Simulation summary

## Al5InTeSe3S2, sheet
PBE results
remark: doubtful
electron affinity: 3.73 eV

## WSSe, chromium incorporated on the tungsten sublattice in a sheet, 25% Cr doping
HSEsol results
remark: doubtful
electron affinity: 3.89 eV

## MgZn2Te3(11-20) (space group P3m1), d_slab = 6.5 Å
HSE06@PBE results
electron affinity: 3.38 eV

## Ga3P2As(100) (space group I-4m2), d_slab = 5.8 Å
PW91 results
electron affinity: 4.93 eV

## NbS2Cl2 (space group C2/m), 2D form, layer number N = 1
PBE results
electron affinity: 3.97 eV

## MgCdZn2Te4 (space group Cm), (010) surface, 8.8 Å film
PBEsol results
electron affinity: 3.54 eV

## rhombohedral CrBr3, 2D form, layer count 2
TPSS results
electron affinity: 4.68 eV

## CdZnS2(11-20) (space group R3m), d_slab = 5.9 Å
HSE06@PBE results
electron affinity: 3.65 eV

## Si3H, 2D form
PBEsol results
electron affinity: 3.77 eV

## ScZnAlO4 (space group R3m), (11-20) surface, 8.0 Å film
PBE results
electron affinity: 2.46 eV

## gamma-GaSe, 2D form, layer count 2
rev-vdW-DF2 results
electron affinity: 4.32 eV
experimental value: GaSe (phase not stated): electron affinity 3.35 eV

## CaTe, (110) thin film, thickness t ≈ 9 Å
vdW-DF-cx results
electron affinity: 2.38 eV

## Cd2SnO4 (space group Pbam), (010) surface, 14.9 Å film
LDA results
electron affinity: 5.71 eV

## MgO (space group Fm-3m), (110) surface, 6.0 Å film
MS2 results
electron affinity: 2.68 eV
experimental value: MgO (Fm-3m): electron affinity 0.85 eV

## GeSb2Se2Te2 (space group R3m), 2D form, layer count 2
HSE06 results
remark: doubtful: the step to a band edge, which was taken from another method's bands, may not hold here
electron affinity: 4.69 eV

## hexagonal La2O3(001) (space group P-3m1), d_slab = 12.1 Å
vdW-DF-cx results
electron affinity: 1.43 eV
experimental value: La2O3 (P-3m1): electron affinity 1.9 eV

## AlGaTeSe, sheet
vdW-DF2 results
remark: doubtful
electron affinity: 3.53 eV

## InGaPAs(11-20) (space group P3m1), d_slab = 8.1 Å
HSEsol results
electron affinity: 3.59 eV

## alpha-SnO, 2D form, layer count 3
r2SCAN+D3(BJ) results
electron affinity: 3.82 eV
experimental value: SnO (P4/nmm): electron affinity 3.8 eV (printed film about 4 nm thick, UPS)

## GaAl2P3 (space group Imm2), (100) surface, 5.8 Å film
HSE06@PBE results
electron affinity: 4.94 eV

## wurtzite HgS(10-10), d_slab = 14.4 Å
PBEsol+D3(BJ) results
electron affinity: 5.24 eV

## hexagonal diamond Si (space group P63/mmc), (11-20) surface, 5.7 Å film, hydrogen-capped
PBE results
electron affinity: 3.04 eV

## ZrS2, sheet
r²SCAN results
electron affinity: 5.25 eV

## WSTe, 2D form
HSE06 results
remark: doubtful
electron affinity: 4.34 eV